Compound, System, Theory, Remark, ⁷¹Ga quadrupole coupling C_Q (eQV_zz/h) [MHz]
amorphous 2:1:1 indium-gallium-zinc oxide, "Ga atom (bonded to 4 O; 2.73 Å from the defect) at interstitial H (charge +1; as a hydroxyl; nearest metals Ga at 2.3 Å, Zn at 2.5 Å, In at 2.7 Å, Ga at 2.7 Å and Zn at 2.8 Å)", LAK on r2SCAN geometries, such values missed their lab check; a learned potential made the glass, 16.8